DFT results

1. MgCoFe4O8 in R3m: r2SCAN+U root-mean-square displacement of Mg along one axis at 0 K 0.048 Å, root-mean-square displacement of Co along one axis at 0 K 0.040 Å, root-mean-square displacement of Fe along one axis at 0 K 0.039 Å, root-mean-square displacement of O along one axis at 0 K 0.052 Å
2. La2Mo3O12 in C2/c: r²SCAN root-mean-square displacement of La along one axis at 0 K 0.035 Å, root-mean-square displacement of Mo along one axis at 0 K 0.038 Å, root-mean-square displacement of O along one axis at 0 K 0.064 Å
3. In2GaVO6 in R3: r2SCAN+U root-mean-square displacement of In along one axis at 0 K 0.033 Å, root-mean-square displacement of Ga along one axis at 0 K 0.036 Å, root-mean-square displacement of V along one axis at 0 K 0.037 Å, root-mean-square displacement of O along one axis at 0 K 0.053 Å
4. Mg2ZnMoN4 in I-42m: r²SCAN root-mean-square displacement of Mg along one axis at 0 K 0.050 Å, root-mean-square displacement of Zn along one axis at 0 K 0.043 Å, root-mean-square displacement of Mo along one axis at 0 K 0.031 Å, root-mean-square displacement of N along one axis at 0 K 0.053 Å
5. Ba2CrS3 in Pnma: r2SCAN+rVV10 root-mean-square displacement of Ba along one axis at 0 K 0.040 Å, root-mean-square displacement of Cr along one axis at 0 K 0.048 Å, root-mean-square displacement of S along one axis at 0 K 0.056 Å
6. Sr2PtRuO6 in C2/m: r²SCAN root-mean-square displacement of Sr along one axis at 0 K 0.041 Å, root-mean-square displacement of Pt along one axis at 0 K 0.027 Å, root-mean-square displacement of Ru along one axis at 0 K 0.031 Å, root-mean-square displacement of O along one axis at 0 K 0.057 Å
7. Sr(H2PO2)2 in C2/c: r2SCAN+rVV10 root-mean-square displacement of Sr along one axis at 0 K 0.044 Å, root-mean-square displacement of H along one axis at 0 K 0.137 Å, root-mean-square displacement of P along one axis at 0 K 0.053 Å, root-mean-square displacement of O along one axis at 0 K 0.068 Å
8. AgZnCrF6 in P-31c: r2SCAN+U root-mean-square displacement of Ag along one axis at 0 K 0.047 Å, root-mean-square displacement of Zn along one axis at 0 K 0.047 Å, root-mean-square displacement of Cr along one axis at 0 K 0.043 Å, root-mean-square displacement of F along one axis at 0 K 0.067 Å
9. Y3Zn11 in Immm: r²SCAN root-mean-square displacement of Y along one axis at 0 K 0.041 Å, root-mean-square displacement of Zn along one axis at 0 K 0.047 Å
10. GeRuS in Pmn21: r²SCAN root-mean-square displacement of Ge along one axis at 0 K 0.037 Å, root-mean-square displacement of Ru along one axis at 0 K 0.030 Å, root-mean-square displacement of S along one axis at 0 K 0.042 Å
11. MnSnTeO6 in P-31c: r2SCAN+U root-mean-square displacement of Mn along one axis at 0 K 0.046 Å, root-mean-square displacement of Sn along one axis at 0 K 0.032 Å, root-mean-square displacement of Te along one axis at 0 K 0.029 Å, root-mean-square displacement of O along one axis at 0 K 0.053 Å
12. LaPd3S4 in Pm-3n: r²SCAN root-mean-square displacement of La along one axis at 0 K 0.036 Å, root-mean-square displacement of Pd along one axis at 0 K 0.040 Å, root-mean-square displacement of S along one axis at 0 K 0.048 Å
13. MnCr2Se6 in C2/m: r2SCAN+rVV10 root-mean-square displacement of Mn along one axis at 0 K 0.044 Å, root-mean-square displacement of Cr along one axis at 0 K 0.047 Å, root-mean-square displacement of Se along one axis at 0 K 0.042 Å
14. Mg2FeF6 in P42/mnm: r2SCAN+U root-mean-square displacement of Mg along one axis at 0 K 0.050 Å, root-mean-square displacement of Fe along one axis at 0 K 0.042 Å, root-mean-square displacement of F along one axis at 0 K 0.061 Å
15. cotunnite (PbCl2) in Pnma: r2SCAN+rVV10 root-mean-square displacement of Pb along one axis at 0 K 0.043 Å, root-mean-square displacement of Cl along one axis at 0 K 0.062 Å
16. La2Te4O11 in C2/c: r²SCAN root-mean-square displacement of La along one axis at 0 K 0.035 Å, root-mean-square displacement of Te along one axis at 0 K 0.036 Å, root-mean-square displacement of O along one axis at 0 K 0.064 Å
17. zinc-blende BeTe: r²SCAN root-mean-square displacement of Be along one axis at 0 K 0.069 Å, root-mean-square displacement of Te along one axis at 0 K 0.036 Å
18. gamma-ZrH: r²SCAN root-mean-square displacement of Zr along one axis at 0 K 0.038 Å, root-mean-square displacement of H along one axis at 0 K 0.119 Å
19. ordered Ge0.5Si0.5 in Pmma: r²SCAN root-mean-square displacement of Ge along one axis at 0 K 0.040 Å, root-mean-square displacement of Si along one axis at 0 K 0.048 Å
20. ZrTeSe4 in P2/m: r2SCAN+rVV10 root-mean-square displacement of Zr along one axis at 0 K 0.044 Å, root-mean-square displacement of Te along one axis at 0 K 0.044 Å, root-mean-square displacement of Se along one axis at 0 K 0.044 Å
21. YCoO3 in Pnma: r2SCAN+U root-mean-square displacement of Y along one axis at 0 K 0.034 Å, root-mean-square displacement of Co along one axis at 0 K 0.033 Å, root-mean-square displacement of O along one axis at 0 K 0.051 Å
22. KLiZnO2 in C2/m: r²SCAN root-mean-square displacement of K along one axis at 0 K 0.060 Å, root-mean-square displacement of Li along one axis at 0 K 0.077 Å, root-mean-square displacement of Zn along one axis at 0 K 0.042 Å, root-mean-square displacement of O along one axis at 0 K 0.060 Å
23. Sr2In2O5 in C2/m: r²SCAN root-mean-square displacement of Sr along one axis at 0 K 0.039 Å, root-mean-square displacement of In along one axis at 0 K 0.033 Å, root-mean-square displacement of O along one axis at 0 K 0.058 Å
24. cubic ZnIn2S4: r²SCAN root-mean-square displacement of Zn along one axis at 0 K 0.048 Å, root-mean-square displacement of In along one axis at 0 K 0.040 Å, root-mean-square displacement of S along one axis at 0 K 0.050 Å
25. perovskite GdVO3: r2SCAN+U root-mean-square displacement of Gd along one axis at 0 K 0.031 Å, root-mean-square displacement of V along one axis at 0 K 0.036 Å, root-mean-square displacement of O along one axis at 0 K 0.054 Å
26. 3R-MoTe2: r2SCAN+rVV10 root-mean-square displacement of Mo along one axis at 0 K 0.034 Å, root-mean-square displacement of Te along one axis at 0 K 0.035 Å
27. Ag2PO3F in C2/c: r²SCAN root-mean-square displacement of Ag along one axis at 0 K 0.052 Å, root-mean-square displacement of P along one axis at 0 K 0.048 Å, root-mean-square displacement of O along one axis at 0 K 0.068 Å, root-mean-square displacement of F along one axis at 0 K 0.073 Å
28. pyrochlore Gd2Sn2O7: r²SCAN root-mean-square displacement of Gd along one axis at 0 K 0.033 Å, root-mean-square displacement of Sn along one axis at 0 K 0.029 Å, root-mean-square displacement of O along one axis at 0 K 0.055 Å
29. Ba2MnAs2 in Ibam: r2SCAN+rVV10 root-mean-square displacement of Ba along one axis at 0 K 0.042 Å, root-mean-square displacement of Mn along one axis at 0 K 0.048 Å, root-mean-square displacement of As along one axis at 0 K 0.046 Å
30. Rb3FeS3 in P21/c: r2SCAN+rVV10 root-mean-square displacement of Rb along one axis at 0 K 0.057 Å, root-mean-square displacement of Fe along one axis at 0 K 0.048 Å, root-mean-square displacement of S along one axis at 0 K 0.062 Å
31. AgCu2NbSe4 in P-42m: r2SCAN+rVV10 root-mean-square displacement of Ag along one axis at 0 K 0.049 Å, root-mean-square displacement of Cu along one axis at 0 K 0.050 Å, root-mean-square displacement of Nb along one axis at 0 K 0.035 Å, root-mean-square displacement of Se along one axis at 0 K 0.043 Å
32. Ta2RuPtSn2 in I-42d: r²SCAN root-mean-square displacement of Ta along one axis at 0 K 0.028 Å, root-mean-square displacement of Ru along one axis at 0 K 0.031 Å, root-mean-square displacement of Pt along one axis at 0 K 0.027 Å, root-mean-square displacement of Sn along one axis at 0 K 0.032 Å